Within r2SCAN+rVV10, ordered MgTe0.8S0.2 in I-4 is found to have a cell volume per atom of 30.8 Å³ per atom.